We ran HSE on Zn4CuGaAs (space group P4/mmm, No. 123) and found that its formation energy is 0.01 eV atom⁻¹. When MoNb3C2N2 (space group P4/mmm, No. 123) is calculated with PET-OMat-S (machine-learned potential), the formation energy is -0.55 eV atom⁻¹. When Sc3CoPt2 (space group P4/mmm) is calculated with GGA-PBEsol, the formation energy is -0.92 eV atom⁻¹. We ran r²SCAN on LuInNb2O8 (space group Cm, No. 8) and found that its formation energy is -2.90 eV atom⁻¹. We ran BEEF-vdW on Mo6PtAg (space group Pm-3) and found that its formation energy is 0.17 eV atom⁻¹. When Ag3NO3S (space group R3c, No. 161) is calculated with GGA-PBEsol, the formation energy is -0.37 eV atom⁻¹. When Hf5S2Se6Te2 (space group P3m1, No. 156) is calculated with HSE (remark: doubtful: it includes the strain energy of another functional's geometry), the formation energy is -1.45 eV atom⁻¹. We ran HSE on Sn2ClF5 (space group I4mm) and found that its formation energy is -2.22 eV atom⁻¹.